Simulation summary

[r2SCAN+D3(BJ)] NaLiCuPS4 in I-4: total (electronic + ionic) dielectric constant = 8.2
[DFT (PBEsol)] Mg4STe3 in Pmn2_1: total (electronic + ionic) dielectric constant = 8.0
[r2SCAN meta-GGA] CaAgPO4 in I-4: total (electronic + ionic) dielectric constant = 6.6
[DFT (PBEsol)] Zn3SSeTe in Cm, strained +3.38% in shear between [001] and [010] (remark: doubtful): total (electronic + ionic) dielectric constant = 10.7
[r2SCAN meta-GGA] Mg3ZnSe2Te2 in C2: total (electronic + ionic) dielectric constant = 7.8
[r2SCAN meta-GGA] YZn3InO6 in R3m: total (electronic + ionic) dielectric constant = 14.8
[DFT-LDA] NaLiO2 in P6_3/mmc: total (electronic + ionic) dielectric constant = 5.9
[r2SCAN meta-GGA] Cd2Zn2S3Se in Pm, constrained to the Mg2Zn2S3Se lattice: total (electronic + ionic) dielectric constant = 8.4